DFT results

rev-vdW-DF2 predicts that the surface reaction (CH₃)₂NNH₂(ads) → N(CH₃)₂(ads) + NH₂(ads) on PF₃-covered Ir(111) (2.9 PF₃ per nm²) (supercell area of 1.03 nm²) has a breaking N–N bond length in the transition state of 1.97 angstrom, a ν‡ (magnitude of the imaginary frequency, fixed slab) of 177 1/cm, a net adsorbate charge at the transition state from Bader analysis of 0.10 e and a ZPE difference between transition state and initial state of -0.10 eV.
rev-vdW-DF2 predicts that N<sub>2</sub>H<sub>4</sub>* → 2 NH<sub>2</sub>* on CH<sub>2</sub>CHCH<sub>2</sub>-precovered Rh(211) (2.8 CH<sub>2</sub>CHCH<sub>2</sub>/nm²) (surface cell area 1.07 nm²) has a breaking N–N bond length in the transition state of 2.01 angstrom, a ν‡ (magnitude of the imaginary frequency, fixed slab) of 267 1/cm, a net adsorbate charge at the transition state from Bader analysis of -0.10 e and a ZPE difference between transition state and initial state of -0.12 eV.
rev-vdW-DF2 gives the elementary step (CH₃)₂NNH₂* → N(CH₃)₂* + NH₂* over Mo(110) at an (EtCp) precoverage of 2.3 per nm² (supercell area of 1.75 nm²) a breaking N–N bond length in the transition state of 1.82 angstrom, a ν‡ (magnitude of the imaginary frequency, fixed slab) of 514 1/cm, a net adsorbate charge at the transition state from Bader analysis of -0.26 e and a ZPE difference between transition state and initial state of -0.07 eV.